Q: What does r2SCAN meta-GGA give for ZnPbP$_2$ in No. 122 (+1% equibiaxial strain in (001))?
A: The energy relative to the unstrained structure is 1.434 meV/atom and the mean biaxial stress (tension positive) is 0.951 GPa.

Q: What does DFT-LDA give for LaCd in Cmcm (remark: doubtful: it includes the strain energy of another functional's geometry)?
A: The heat of formation is -0.25 eV/atom.

Task: estimate the HSE06 hybrid DFT result for K2Mg2PAs in P4mm.
Answer: calculated E$_g$ (direct) 2.261 eV

Q: What does GGA-PBEsol give for Hf$_2$PdSi$_2$ in No. 71 (under 3 GPa pressure)?
A: The volume is 16.0 Å3/atom.

Task: estimate the r2SCAN meta-GGA result for Pt$_3$Al in No. 225.
Answer: near-Fermi-level density of states (DOS, window half-width ≈ 0.2 eV) 0.532 states/eV per atom and average v$_F$ 4.662 10⁵ m/s

Q: What does r2SCAN meta-GGA give for Li$_2$BaS$_2$ in No. 139?
A: The heat of formation is -1.87 eV/atom.

Q: What does SCAN+rVV10 give for Ti$_3$CuN in No. 194?
A: The near-Fermi-level density of states (DOS, window half-width ≈ 0.2 eV) is 0.690 states/eV per atom.

Q: What does MS-PBEl give for MnGaGe in No. 129?
A: The net magnetic moment μ is 0.78 μB/atom.
As measured, it has a saturation moment per atom of 0.553 μB (Cu2Sb type).

Task: estimate the PET-OMAD-S (machine-learned potential) result for HfSe in No. 187.
Answer: Hill shear modulus 91.12 GPa, aggregate Young's modulus Y (VRH) 223.8 GPa, elastic tensor component C$_{11}$ 216.1 GPa, elastic tensor component C$_{12}$ 77.52 GPa, elastic tensor component C$_{13}$ 96.07 GPa and elastic tensor component C$_{33}$ 277.8 GPa

Task: estimate the optB88-vdW result for Ca$_2$Au$_2$AsBi in No. 156.
Answer: heat of formation -0.75 eV/atom

Q: What does r2SCAN meta-GGA give for SrGe4O9 in C2?
A: The density is 4.939 g cm⁻³, the mean nearest-neighbor separation is 1.814 angstrom, the lattice parameter a is 7.298 angstrom, the lattice parameter b is 11.42 angstrom, the c is 4.662 angstrom and the β (conventional cell) is 115.4 deg.

Q: What does GFN1-xTB (tight binding) give for GaAl$_2$BAs$_4$ in No. 25?
A: The Hill shear modulus is 36.28 GPa, the aggregate Young's modulus Y (VRH) is 93.99 GPa, the ν$_{VRH}$ is 0.295, the Vickers hardness (empirical model) is 5.479 GPa, the v$_L$ (polycrystal) is 5.232 km/s and the isotropic aggregate V$_S$ is 2.820 km/s.

Q: What does DFT-LDA give for CuAgAl$_2$Se$_4$ in No. 82?
A: The volume is 22.0 Å3/atom.

Task: estimate the vdW-DF-C09 result for K$_3$TaTe$_4$ in No. 217.
Answer: heat of formation -0.79 eV/atom

Q: What does MACE-MPA-0 (machine-learned potential) give for MgHfAu4Zn2 in P4/mmm?
A: The volume is 17.5 Å3/atom.

Task: estimate the PET-OMAD-S (machine-learned potential) result for Ge$_5$S$_3$Se$_2$ in No. 12 (remark: without LO-TO splitting).
Answer: highest optical phonon frequency at Γ 206 cm^-1